Simulation summary

[GGA-PBE] TaFe3 (Fm-3m): volume = 13 Å³/atom
[GGA-PBEsol] orthorhombic RuWN2 (Pmm2): density of states within about 0.2 eV of the Fermi level = 0.533 states/eV per atom, mean Fermi velocity = 3.130 10⁵ m/s
[LDA] rhombohedral Hg6CdSe3Te4 (R3m): calculated band gap = 0.0 eV
[HSE] GeSSe, 2D sheet (remark: doubtful): ionization energy = 6.5 eV
[GGA-PBE] MgCuO2 (Pm): shortest distance from Cu to another atom = 1.941 Å
[GGA-PBE] trigonal ordered MgS0.5Se0.25Te0.25 (P3m1), (0001)-plane biaxial strain: -4.5%, cell clamped out of plane: mean distance to the nearest neighbour = 2.462 Å, shortest distance from Te to its first shell of neighbours = 2.657 Å, longest distance from Te to its first shell of neighbours = 2.727 Å
[HSE06@PBE] trigonal tin dioxide (P3121): calculated smallest direct gap = 3.044 eV; vs observed: SnO2 (P42/mnm): band gap = 3.6 eV (bulk)
[GGA-PBEsol] Hf2ZrSe6 (P-3m1) (remark: doubtful): density of states within about 0.2 eV of the Fermi level = 0.317 states/eV per atom
[SevenNet-l3i5+D3(BJ) (machine-learned potential)] cubic ordered Sn0.5Si0.5O2 (F-43m): volume = 23 Å³/atom
[PW91] ordered Hf0.5Ti0.5SSe, 2D sheet, biaxially strained in plane by +2%: work function = 5.6 eV
[r²SCAN] orthorhombic PbK2As2 (Ibam): volume = 36 Å³/atom
[GGA-PBE] TaNbN2 (P-6m2), +3% uniaxial strain along [11-20]: calculated band gap = 0.0 eV